First-principles data

tetragonal Ba2Pd4GaSn3 [P-4m2, #115] was studied in DFT-r2SCAN, where its R(450 nm) equals 38 %, its R(550 nm) equals 65 %, its R(633 nm) equals 69 % and its R(650 nm) equals 70 %.

Within DFT-r2SCAN, tetragonal Dy2Be2GeO7 [P-421m, #113] is found to have a mean Bader atomic volume of dysprosium of 13.3 Å^3, a mean Bader atomic volume of beryllium of 1.3 Å^3, a mean Bader atomic volume of germanium of 7.0 Å^3 and a mean Bader atomic volume of oxygen of 13.4 Å^3.

Within r2SCAN+rVV10, monoclinic C5H5BrN2 [P21/c, #14] is found to have an effective mass of holes in the b direction of 16 mₑ and a hole effective mass along the c axis of 22 mₑ.

triclinic Co3(SeO3)3·H2O [P-1, #2] was studied in r2SCAN+U, where its modulus of rigidity equals 22.7 GPa, its E equals 57.6 GPa, its Poisson's ratio ν equals 0.27, its theoretical density equals 4.15 g/cm^3, its bulk modulus under hydrostatic loading equals 38.2 GPa and its universal elastic anisotropy index equals 0.63.

rhombohedral Sr3GaN3 [R3m, #160] was studied in DFT-r2SCAN, where its conduction-band effective mass parallel to the ab plane equals 0.25 mₑ and its effective electron mass in the c direction equals 0.36 mₑ.

MgTa3S6 [P6322] was studied in DFT-r2SCAN, where its S NQCC (absolute value) equals 3.46 MHz and its highest nuclear quadrupole resonance frequency of sulfur equals 1.97 MHz.

LiMg2In3 [Cmmm] was studied in DFT-r2SCAN, where its σ_abs/V for a small spherical nanoparticle in water at λ = 400–700 nm equals 9.8 μm²/μm³ and its σ_abs/V for a small spherical nanoparticle in water at λ = 700–1350 nm equals 2.7 μm²/μm³.

Within DFT-r2SCAN, rhombohedral Ba2CaMg9 [R-3m, #166] is found to have an orbital-resolved DOS at EF for Ba 5d (eV⁻¹ per Ba atom) of 1.35 and an orbital-resolved DOS at EF for Ca 3d (eV⁻¹ per Ca atom) of 0.94.

Within DFT-r2SCAN, monoclinic AmZr2F12 [C2/m, #12] is found to have an Am 6d orbital occupancy per atom of 1.1, a VBM-referenced center of mass of the occupied Am 6d partial DOS of -3.77 eV, an Am 5f orbital occupancy per atom of 5.5, a VBM-referenced center of mass of the occupied Am 5f partial DOS of -1.23 eV, a Zr 4d orbital occupancy per atom of 1.4 and a VBM-referenced center of mass of the occupied Zr 4d partial DOS of -3.91 eV.

tetragonal Ca2Sc2Sn2O [I4/mmm, #139] was studied in DFT-r2SCAN, where its ⟨ε2^inter⟩ (800–2500 nm) equals 14.

Within DFT-r2SCAN, tetragonal SrIr2Sn2 [P4/nmm, #129] is found to have a strontium electric field gradient (Vzz) of 1.94 ×10²¹ V/m², an asymmetry parameter η of the Sr EFG tensor of 0.00, a Sr NQCC (absolute value) of 14.3 MHz and a highest nuclear quadrupole resonance frequency of strontium of 2.38 MHz.

tetragonal MoCrGa [I4mm, #107] was studied in DFT-r2SCAN, where its CIELAB lightness L* equals 79, its CIE a* equals 0.00, its colour coordinate b* equals 3 and its chroma C* equals 3.

Within r2SCAN+rVV10, monoclinic AuSbS3 [P21/c, #14] is found to have an elastic tensor component C11 of 31.3 GPa, an elastic tensor component C12 of 8.4 GPa, an elastic tensor component C13 of 13.8 GPa, an elastic tensor component C22 of 51.7 GPa, an elastic tensor component C23 of 11.1 GPa and an elastic tensor component C33 of 19.7 GPa.

cubic YAg4Au [F-43m, #216] was studied in DFT-r2SCAN, where its orbital-resolved DOS at EF for Y 4d (eV⁻¹ per Y atom) equals 1.22, its orbital-resolved DOS at EF for Ag 4d (eV⁻¹ per Ag atom) equals 0.085 and its orbital-resolved DOS at EF for Au 5d (eV⁻¹ per Au atom) equals 0.028.

Within r2SCAN+rVV10, triclinic C8H19NO8 [P-1, #2] is found to have a mean net atomic charge of C from Bader analysis of 0.63 e, a mean net atomic charge of H from Bader analysis of 0.32 e, a mean net atomic charge of O from Bader analysis of -1.25 e and a mean net atomic charge of N from Bader analysis of -1.09 e.

triclinic C16H4N4Cl4 [P-1, #2] was studied in r2SCAN+rVV10 shifted to the HSE06 gap, where its n at 589 nm along the indicatrix axis 48° from the crystallographic c axis equals 1.64, its principal refractive index at 589 nm (36° from a) equals 2.08 and its index of refraction at 33° to the b-axis for a wavelength of 589 nm equals 4.44.

Within DFT-HSE06, Yb2Be2NiSi2O10 [P21/c] is found to have a max. abs. magnetic moment per Ni atom (within atomic spheres) of 1.71 μB and a max. abs. magnetic moment per Yb atom (within atomic spheres) of 0.99 μB.

Within DFT-r2SCAN, Sc2MnCo3 [P63/mmc] is found to have a μ_0M_s of 0.86 T and a spin polarization at the Fermi level of -41 %.

Bi4VTe7 [P-3m1] was studied in r2SCAN+rVV10, where its modulus of rigidity equals 19.7 GPa, its E equals 48.9 GPa, its Poisson's ratio ν equals 0.24, its theoretical density equals 7.46 g/cm^3, its bulk modulus under hydrostatic loading equals 29.6 GPa and its universal elastic anisotropy index equals 1.4.

Within r2SCAN+U, trigonal Cu2FeScO4 [P-3m1, #164] is found to have a Cu–O nearest-neighbor distance of 1.82 Å, a Fe–O nearest-neighbor distance of 2.06 Å and a Sc–O nearest-neighbor distance of 2.09 Å.

Within DFT-r2SCAN, monoclinic Ac2N2Te [C2/c, #15] is found to have a DOS effective mass md* of the conduction band of 0.45 mₑ, an effective density of states for electrons at T = 300 K of 7.5e+18 per cm³, a CB1–CB2 separation of 0.96 eV, a hole effective mass of 0.79 mₑ, a m*_DOS,h of 2.7 mₑ and a valence-band effective DOS at 300 K of 1.1e+20 per cm³.

orthorhombic Cs2AgF4 [Cmce, #64] was studied in DFT-r2SCAN, where its Ag atomic magnetic moment μ(Ag) equals 0.56 μB.

Within r2SCAN+U, tetragonal Ca2NiCoO6 [I4/m, #87] is found to have a Ni 3d orbital occupancy per atom of 8.0, a DOS-weighted average of E − EF over occupied Ni 3d states of -3.76 eV, a Co 3d orbital occupancy per atom of 6.7, a DOS-weighted average of E − EF over occupied Co 3d states of -5.10 eV, an O 2p orbital occupancy per atom of 5.0 and a DOS-weighted average of E − EF over occupied O 2p states of -2.53 eV.

cubic WCr2 [Fd-3m, #227] was studied in DFT-r2SCAN, where its σ_abs/V for a small spherical nanoparticle in water at λ = 400–700 nm equals 8.2 μm²/μm³ and its σ_abs/V for a small spherical nanoparticle in water at λ = 700–1350 nm equals 3.4 μm²/μm³.